## Pd3PtGe2 (Ibam, no. 72)
r2SCAN results
unscreened plasma energy of free electrons: 2.87 eV
least unscreened plasma energy over polarisations: 2.40 eV
lowest plasmon: 16.13 eV
plasmonic quality −ε1/ε2 at 633 nm: 0.27
sunlight absorbed by an opaque piece: 43 %
daylight through a 10 nm film: 25 %

## ordered Sc5Sb1.5As1.5 (P-62m, no. 189)
r2SCAN results
states at the Fermi level per eV per atom of its element (Sc 3d): 0.84
states at the Fermi level per eV per atom of its element (Sb 5s): 0.004
states at the Fermi level per eV per atom of its element (Sb 5p): 0.053
states at the Fermi level per eV per atom of its element (As 4s): 0.005
states at the Fermi level per eV per atom of its element (As 4p): 0.052

## Pt3Si (C2/m)
r2SCAN results
field gradient Vzz (Si): -1.70 ×10²¹ V/m²
field gradient's asymmetry (Si): 0.07

## C10H10Na2O8S2 (P21/c, no. 14)
r2SCAN+rVV10 results
distance to the next valence band: 0.00 eV

## Ca2Cu3Ge5 (Ibam, no. 72)
r2SCAN results
interband ε2 (3 eV): 17
interband ε2 (5 eV): 8.0

## LaScGe (P4/nmm)
r2SCAN results
colour CIELAB (L*): 75
colour CIELAB (a*): -3
colour CIELAB (b*): 1
colour CIELAB (C*): 3

## Zr8Rh (I4/mmm, no. 139)
r2SCAN results
electrons per atom (filled shells, Zr 4d): 3.1
band centre from the Fermi level (filled shells, Zr 4d): -1.41 eV
electrons per atom (filled shells, Rh 4d): 8.3
band centre from the Fermi level (filled shells, Rh 4d): -2.89 eV

## Bi2CuPtO6 (P21/c, no. 14)
HSE06 results
sizes of the largest moments within atomic spheres (Cu): 0.72 μB

## PdInGa2 (Cmcm, no. 63)
r2SCAN results
electrons per atom (filled shells, Pd 4d): 9.2
band centre from the Fermi level (filled shells, Pd 4d): -4.01 eV
electrons per atom (filled shells, In 5s): 1.1
band centre from the Fermi level (filled shells, In 5s): -5.20 eV
electrons per atom (filled shells, In 5p): 1.7
band centre from the Fermi level (filled shells, In 5p): -4.37 eV

## cubic scandium trihydride
r2SCAN results
remark: metallic, and in good metals electrons carry most of the heat
bulk over shear modulus: 2.63
longitudinal sound speed: 7.68 km/s
transverse sound speed: 3.86 km/s
mean sound speed: 4.32 km/s
Debye temperature: 683 K
minimum lattice thermal conductivity: 2.4 W/(m K)

## La2ScPt7P3 (I-4m2, no. 119)
r2SCAN results
resistivity times mean free path along worst axis: 63.3 ×10⁻¹⁶ Ω m²

## Ca2LaSi4 (Immm, no. 71)
r2SCAN results
volume: 22.7 Å³/atom

## YSc2In (I-4m2, no. 119)
r2SCAN results
resistivity times mean free path along worst axis: 42.6 ×10⁻¹⁶ Ω m²
spin polarisation of current: -4 %

## ZnInF5 (C2/c, no. 15)
r2SCAN shifted to the HSE06 gap results
refractive index at 589 nm (along c): 1.48
refractive index at 589 nm (along b): 1.49
refractive index at 589 nm (perpendicular to the bc plane): 1.50

## K4Ce3AcSe8 (R-3m)
r2SCAN+rVV10 results
formation energy: -2.04 eV/atom

## Ce2TeS2 (P-3m1, no. 164)
r2SCAN+rVV10 results
mean electron effective mass: 7.00 m_e

## CaAu2GeSe4 (I222, no. 23)
r2SCAN+rVV10 results
electrons per atom (filled shells, Au 5d): 9.6
band centre from the valence band top (filled shells, Au 5d): -3.22 eV
electrons per atom (filled shells, Ge 4s): 1.3
band centre from the valence band top (filled shells, Ge 4s): -9.92 eV
electrons per atom (filled shells, Ge 4p): 2.3
electrons per atom (filled shells, Se 4p): 4.6

## CaNi2O4 (C2/c, no. 15)
r2SCAN+U results
mean Bader charge (Ca): 1.58 e
mean Bader charge (Ni): 1.43 e
mean Bader charge (O): -1.11 e

## La2PtGa2 (C2/m, no. 12)
r2SCAN results
nearest neighbours (Ga–Ga): 2.44 Å
nearest neighbours (Pt–Ga): 2.58 Å
nearest neighbours (La–Pt): 3.10 Å

## TiFeCo2Ir2Al2 (P-4m2)
r2SCAN results
site moments (Ti): -0.18 μB
site moments (Fe): 3.21 μB
site moments (Co): 1.52 μB
site moments (Ir): 0.24 μB

## Au2AgIn (Pmmn, no. 59)
r2SCAN results
unscreened plasma energy of free electrons: 8.08 eV
least unscreened plasma energy over polarisations: 7.80 eV
plasmonic quality −ε1/ε2 at 633 nm: 1.1
sunlight absorbed by an opaque piece: 21 %
daylight through a 10 nm film: 28 %
width of hyperbolic range: 0.00 eV

## KMoSbO6 (Ima2, no. 46)
HSE06 results
calculated least direct gap: 3.94 eV
calculated band gap with spin-orbit coupling: 3.90 eV
calculated least direct gap with spin-orbit coupling: 3.92 eV

## YCuAuIn (F-43m, no. 216)
r2SCAN results
nearest neighbours (Cu–In): 2.94 Å
nearest neighbours (Y–Au): 2.94 Å
nearest neighbours (Y–Cu): 2.94 Å

## Fr2RbF3 (Immm, no. 71)
r2SCAN results
volume: 27.0 Å³/atom